compound; system; functional; remark; EB of occupied level 7 (numbered from the HOMO, degenerate levels grouped) [eV]
gaseous TiI4; name: titanium tetraiodide; G0W0@ωB97X-D3(BJ)//ωB97X-D3(BJ); not checked against measurements; 21.5